First-principles data

## monoclinic Be1 Cd1 Mg1 Se3 (Cc, No. 9)
SevenNet-l3i5 (machine-learned potential) results
Hill shear modulus: 20.49 GPa
Young's modulus (Voigt–Reuss–Hill average): 54.42 GPa
max. Γ phonon freq. (computed cell): 485.0 cm^-1
ΔE_mix vs. Cc Be2CdSe3 and Cc Mg2CdSe3: 2.430 meV per atom
polycrystalline Poisson's ratio ν (Hill average): 0.328
speed of sound (longitudinal, polycrystalline): 4.272 km s⁻¹

## tetragonal Ca2 Cu4 Ga3 Si1 (P-4m2, No. 115)
PET-OMAD-S (machine-learned potential) results
Hill shear modulus: 26.56 GPa
Young's modulus (Voigt–Reuss–Hill average): 71.54 GPa
stiffness matrix element C11: 116.2 GPa
stiffness matrix element C12: 41.37 GPa
stiffness matrix element C13: 69.06 GPa
stiffness matrix element C33: 115.5 GPa

## hexagonal Fe6 Ge1 Si1 Sn1 (P-6, No. 174)
PET-OMat-S (machine-learned potential) results
Hill shear modulus: 36.84 GPa
Young's modulus (Voigt–Reuss–Hill average): 100.6 GPa
max. Γ phonon freq. (computed cell): 411.0 cm^-1
ΔE_mix vs. P-62m Fe6SiGe2 and P-62m Fe6SiSn2: 13.38 meV per atom
polycrystalline Poisson's ratio ν (Hill average): 0.366
speed of sound (longitudinal, polycrystalline): 4.751 km s⁻¹

## tetragonal Fe4 Si2 Zr1 (P42/mnm, No. 136)
MACE-MPA-0 (machine-learned potential) results
Hill shear modulus: 85.02 GPa
Young's modulus (Voigt–Reuss–Hill average): 217.7 GPa
stiffness matrix element C11: 235.8 GPa
stiffness matrix element C12: 133.4 GPa
stiffness matrix element C13: 125.9 GPa
stiffness matrix element C33: 242.2 GPa

## NiAgCuAl4 (Pm)
EAM (force field) results
remark: doubtful: it relaxed to a cell whose proportions differ from the given one's by over 8%
Hill shear modulus: 37.65 GPa
Young's modulus (Voigt–Reuss–Hill average): 101.5 GPa
max. Γ phonon freq. (computed cell): 320.0 cm^-1
ΔE_mix vs. R3m Ag2CuAl4 and R3m Ni2CuAl4: 11.68 meV per atom
polycrystalline Poisson's ratio ν (Hill average): 0.347
speed of sound (longitudinal, polycrystalline): 5.548 km s⁻¹

## orthorhombic Fe1 Hf1 Zr2 (Cmc21, No. 36)
SevenNet-0 (machine-learned potential) results
Hill shear modulus: 13.94 GPa
Young's modulus (Voigt–Reuss–Hill average): 39.86 GPa
max. Γ phonon freq. (computed cell): 186.9 cm^-1
ΔE_mix vs. Cmcm Zr3Fe and Cmcm Hf3Fe: -2.059 meV per atom
polycrystalline Poisson's ratio ν (Hill average): 0.430
speed of sound (longitudinal, polycrystalline): 3.613 km s⁻¹

## rhombohedral Ba1 Ca2 Ga2 Zn2 (R-3m, No. 166)
PET-MAD-S 1.6 (machine-learned potential) results
Hill shear modulus: 20.91 GPa
Young's modulus (Voigt–Reuss–Hill average): 52.03 GPa
stiffness matrix element C11: 76.06 GPa
stiffness matrix element C12: 24.09 GPa
stiffness matrix element C13: 19.39 GPa
stiffness matrix element C33: 41.70 GPa

## tetragonal Fe2 Ni1 Pd1 (I4/mmm, No. 139)
EAM (force field) results
Hill shear modulus: 44.43 GPa
Young's modulus (Voigt–Reuss–Hill average): 121.2 GPa
stiffness matrix element C11: 170.0 GPa
stiffness matrix element C12: 137.5 GPa
stiffness matrix element C13: 133.9 GPa
stiffness matrix element C33: 182.8 GPa

## tetragonal Fe3 Ni7 Pt2 (P-4m2, No. 115)
MACE-MPA-0 (machine-learned potential) results
Hill shear modulus: 100.3 GPa
Young's modulus (Voigt–Reuss–Hill average): 260.3 GPa
stiffness matrix element C11: 303.5 GPa
stiffness matrix element C12: 167.3 GPa
stiffness matrix element C13: 168.6 GPa
stiffness matrix element C33: 312.8 GPa

## orthorhombic Ge1 Ni4 Si3 (Pmn21, No. 31)
SevenNet-l3i5 (machine-learned potential) results
Hill shear modulus: 51.58 GPa
Young's modulus (Voigt–Reuss–Hill average): 140.8 GPa
polycrystalline Poisson's ratio ν (Hill average): 0.364
speed of sound (longitudinal, polycrystalline): 6.101 km s⁻¹
polycrystalline transverse sound velocity: 2.817 km s⁻¹
ΘD (elastic): 407.0 K

## Cs2CaZn2Se2S2 (C2/m)
GGA-PBEsol results
Hill shear modulus: 18.23 GPa
Young's modulus (Voigt–Reuss–Hill average): 45.00 GPa
max. Γ phonon freq. (computed cell): 261.4 cm^-1
ΔE_mix vs. C2/m Cs2CaZn2S4 and C2/m Cs2CaZn2Se4: 12.14 meV per atom
polycrystalline Poisson's ratio ν (Hill average): 0.234
speed of sound (longitudinal, polycrystalline): 3.419 km s⁻¹

## monoclinic Au1 Ba1 Sb1 Te3 (P21/m, No. 11)
PET-MAD-S 1.6+D3(BJ) (machine-learned potential) results
Hill shear modulus: 17.02 GPa
Young's modulus (Voigt–Reuss–Hill average): 43.17 GPa
polycrystalline Poisson's ratio ν (Hill average): 0.269
speed of sound (longitudinal, polycrystalline): 2.763 km s⁻¹
polycrystalline transverse sound velocity: 1.554 km s⁻¹
ΘD (elastic): 160.6 K

## Sc2Pd3Sn2 (R3m)
PET-OMat-S (machine-learned potential) results
Hill shear modulus: 20.20 GPa
Young's modulus (Voigt–Reuss–Hill average): 56.86 GPa
stiffness matrix element C11: 148.9 GPa
stiffness matrix element C12: 98.15 GPa
stiffness matrix element C13: 68.76 GPa
stiffness matrix element C33: 151.9 GPa

## tetragonal Ag1 La1 Mo1 O8 W1 (I-4, No. 82)
PET-OMat-S (machine-learned potential) results
Hill shear modulus: 19.60 GPa
Young's modulus (Voigt–Reuss–Hill average): 53.73 GPa
stiffness matrix element C11: 106.7 GPa
stiffness matrix element C12: 57.87 GPa
stiffness matrix element C13: 49.90 GPa
stiffness matrix element C33: 97.13 GPa

## monoclinic Ga2 Mn1 O4 (C2/m, No. 12)
GGA-PBEsol results
remark: not the ground state
Hill shear modulus: 48.42 GPa
Young's modulus (Voigt–Reuss–Hill average): 131.8 GPa
largest atomic spin magnetic moment: 4.253 Bohr magnetons
polycrystalline Poisson's ratio ν (Hill average): 0.361
speed of sound (longitudinal, polycrystalline): 6.242 km s⁻¹
polycrystalline transverse sound velocity: 2.910 km s⁻¹
measured: Ga2 Mn1 O4 (cubic, Fd-3m): ordered moment = 3.6 μB (for Mn, 4.2 K)

## LaAu4Ag2 (I4/mmm)
SevenNet-0 (machine-learned potential) results
Hill shear modulus: 18.73 GPa
Young's modulus (Voigt–Reuss–Hill average): 52.81 GPa
stiffness matrix element C11: 120.5 GPa
stiffness matrix element C12: 92.12 GPa
stiffness matrix element C13: 76.85 GPa
stiffness matrix element C33: 148.4 GPa

## SnPbSi8Ge8C2 (P1)
r²SCAN results
Hill shear modulus: 57.60 GPa
Young's modulus (Voigt–Reuss–Hill average): 140.9 GPa
max. Γ phonon freq. (computed cell): 706.1 cm^-1
ΔE_mix vs. Cm SnSi4Ge4C and Cm PbSi4Ge4C: 0.414 meV per atom
polycrystalline Poisson's ratio ν (Hill average): 0.223
speed of sound (longitudinal, polycrystalline): 5.822 km s⁻¹

## orthorhombic O2 Sr1 Zn1 (Cmcm, No. 63)
rigid-ion Morse (force field) results
remark: doubtful: the cell is unstable against strain in DFT
Hill shear modulus: 30.72 GPa
Young's modulus (Voigt–Reuss–Hill average): 83.39 GPa
polycrystalline Poisson's ratio ν (Hill average): 0.357
speed of sound (longitudinal, polycrystalline): 5.014 km s⁻¹
polycrystalline transverse sound velocity: 2.362 km s⁻¹
ΘD (elastic): 328.8 K

## Na2TeF6 (P312)
SevenNet-l3i5 (machine-learned potential) results
Hill shear modulus: 12.44 GPa
Young's modulus (Voigt–Reuss–Hill average): 32.23 GPa
stiffness matrix element C11: 51.75 GPa
stiffness matrix element C12: 25.33 GPa
stiffness matrix element C13: 16.84 GPa
stiffness matrix element C33: 28.97 GPa

## orthorhombic La1 Si3 Sr1 (Cmcm, No. 63)
PET-MAD-S 1.6 (machine-learned potential) results
Hill shear modulus: 34.75 GPa
Young's modulus (Voigt–Reuss–Hill average): 86.56 GPa
polycrystalline Poisson's ratio ν (Hill average): 0.246
speed of sound (longitudinal, polycrystalline): 4.867 km s⁻¹
polycrystalline transverse sound velocity: 2.826 km s⁻¹
ΘD (elastic): 324.9 K

## monoclinic Cd2 P1 Sb3 Sn2 (C2, No. 5)
PET-OMAD-S (machine-learned potential) results
Hill shear modulus: 20.41 GPa
Young's modulus (Voigt–Reuss–Hill average): 53.38 GPa
polycrystalline Poisson's ratio ν (Hill average): 0.308
speed of sound (longitudinal, polycrystalline): 3.608 km s⁻¹
polycrystalline transverse sound velocity: 1.901 km s⁻¹
ΘD (elastic): 200.3 K

## tetragonal Cd2 Mg2 Te5 Zn1 (I-4m2, No. 119)
MACE-MPA-0 (machine-learned potential) results
Hill shear modulus: 13.29 GPa
Young's modulus (Voigt–Reuss–Hill average): 35.48 GPa
stiffness matrix element C11: 57.24 GPa
stiffness matrix element C12: 18.40 GPa
stiffness matrix element C13: 30.80 GPa
stiffness matrix element C33: 48.47 GPa

## triclinic S2 Se1 Te1 Tl8 (P-1, No. 2)
GGA-PBEsol results
Hill shear modulus: 9.59 GPa
Young's modulus (Voigt–Reuss–Hill average): 24.99 GPa
max. Γ phonon freq. (computed cell): 179.1 cm^-1
ΔE_mix vs. C2/m Tl4SSe and C2/m Tl4STe: 2.245 meV per atom
polycrystalline Poisson's ratio ν (Hill average): 0.303
speed of sound (longitudinal, polycrystalline): 1.993 km s⁻¹

## Hf3ZrNi4Ga2Bi2 (C2)
PET-OMat-S (machine-learned potential) results
Hill shear modulus: 70.08 GPa
Young's modulus (Voigt–Reuss–Hill average): 176.5 GPa
max. Γ phonon freq. (computed cell): 243.7 cm^-1
polycrystalline Poisson's ratio ν (Hill average): 0.259
speed of sound (longitudinal, polycrystalline): 4.529 km s⁻¹
polycrystalline transverse sound velocity: 2.582 km s⁻¹

## tetragonal Ge1 Hf8 Ni3 (P422, No. 89)
MACE-MPA-0 (machine-learned potential) results
Hill shear modulus: 40.48 GPa
Young's modulus (Voigt–Reuss–Hill average): 110.2 GPa
max. Γ phonon freq. (computed cell): 199.4 cm^-1
ΔE_mix vs. I4/mcm Hf2Ge and I4/mcm Hf2Ni: 18.26 meV per atom
polycrystalline Poisson's ratio ν (Hill average): 0.361
speed of sound (longitudinal, polycrystalline): 3.846 km s⁻¹

## CdHg3Se2Te2 (R3m)
MACE-MPA-0 (machine-learned potential) results
Hill shear modulus: 13.86 GPa
Young's modulus (Voigt–Reuss–Hill average): 37.03 GPa
stiffness matrix element C11: 61.42 GPa
stiffness matrix element C12: 28.80 GPa
stiffness matrix element C13: 23.23 GPa
stiffness matrix element C33: 64.38 GPa

## Li2CuSbS4 (Pc)
PET-OMAD-S (machine-learned potential) results
Hill shear modulus: 15.16 GPa
Young's modulus (Voigt–Reuss–Hill average): 40.21 GPa
max. Γ phonon freq. (computed cell): 379.8 cm^-1
ΔE_mix vs. Pmn21 Cu3SbS4 and Pmn21 Li3SbS4: 3.629 meV per atom
polycrystalline Poisson's ratio ν (Hill average): 0.326
speed of sound (longitudinal, polycrystalline): 4.221 km s⁻¹

## triclinic Au8 Ga2 Sc1 (P-1, No. 2)
MACE-MPA-0 (machine-learned potential) results
Hill shear modulus: 15.75 GPa
Young's modulus (Voigt–Reuss–Hill average): 45.14 GPa
polycrystalline Poisson's ratio ν (Hill average): 0.433
speed of sound (longitudinal, polycrystalline): 3.005 km s⁻¹
polycrystalline transverse sound velocity: 1.030 km s⁻¹
ΘD (elastic): 133.3 K

## monoclinic P1 Sb3 Si2 Zn2 (C2, No. 5)
PET-MAD-S 1.6+D3(BJ) (machine-learned potential) results
Hill shear modulus: 36.57 GPa
Young's modulus (Voigt–Reuss–Hill average): 91.67 GPa
max. Γ phonon freq. (computed cell): 433.4 cm^-1
polycrystalline Poisson's ratio ν (Hill average): 0.253
speed of sound (longitudinal, polycrystalline): 4.745 km s⁻¹
polycrystalline transverse sound velocity: 2.728 km s⁻¹

## orthorhombic Co2 Cu7 Pt3 (Cmmm, No. 65)
EAM (force field) results
Hill shear modulus: 52.28 GPa
Young's modulus (Voigt–Reuss–Hill average): 141.8 GPa
max. Γ phonon freq. (computed cell): 273.8 cm^-1
ΔE_mix vs. Cmmm Co5Cu7 and Cmmm Pt5Cu7: -29.45 meV per atom
polycrystalline Poisson's ratio ν (Hill average): 0.356
speed of sound (longitudinal, polycrystalline): 4.187 km s⁻¹

## hexagonal Ag3 Hf3 Pt2 (P-62m, No. 189)
MACE-MPA-0 (machine-learned potential) results
Hill shear modulus: 39.58 GPa
Young's modulus (Voigt–Reuss–Hill average): 106.7 GPa
stiffness matrix element C11: 178.9 GPa
stiffness matrix element C12: 94.69 GPa
stiffness matrix element C13: 94.35 GPa
stiffness matrix element C33: 139.7 GPa

## orthorhombic Ge2 Pt1 Ti1 (Pmc21, No. 26)
PET-OMat-S (machine-learned potential) results
Hill shear modulus: 39.18 GPa
Young's modulus (Voigt–Reuss–Hill average): 106.2 GPa
polycrystalline Poisson's ratio ν (Hill average): 0.356
speed of sound (longitudinal, polycrystalline): 4.304 km s⁻¹
polycrystalline transverse sound velocity: 2.038 km s⁻¹
ΘD (elastic): 265.1 K